Ta3AlC2 MAX phase, under uniaxial strain of -0.75% in the [0001] direction by DFT-PBEsol => density of states within about 0.4 eV of the Fermi energy 0.203 states/eV per atom, elastic strain energy 0.793 meV per atom, axial stress under uniaxial loading (tensile positive) -2.567 GPa